Calculated properties

Formula; System; Method; Remark; Result
wurtzite aluminium nitride; C(N)-Mg(Al) complex, most favourable atomic arrangement for each defect charge; HSE06; "the pair may not be bound; not checked against measurements"; "lowest principal value of the elastic dipole tensor for q = -2, E_F = E_VBM (positive = expansive) -3.8 eV; middle of the three eigenvalues of the elastic dipole P, charge state q = -2, Fermi level pinned at the VBM, P > 0 for expansion 22.9 eV; largest elastic dipole eigenvalue at charge -2, Fermi energy at the valence-band maximum (positive if the lattice expands) 22.9 eV"
the gas-phase dissociative electron attachment e⁻ + CrCpF → CrCp + F⁻; -; PBE0-D3(BJ)//ωB97X-D3(BJ); not checked against measurements; thermochemical threshold E_th(0 K) 2.35 eV